At the RPBE on r2SCAN+rVV10 geometries level, a shorted metal-ferroelectric-metal structure of Pca2_1 Hf₀.₅Zr₀.₅O₂(001) with W(110) as top and bottom electrodes (8 cation planes thick, ordered alloy, bcc W strained to fit the film, abrupt single-domain model, polarization counted from cubic fluorite, with 1/2 O removed and 1/2 N added for each outermost cation at its top interface, polarized away from the top interface) (remark: not checked against measurements) shows an E⊥ in the film (normal to the film plane, negative if opposing P) of 1.2 MV/cm.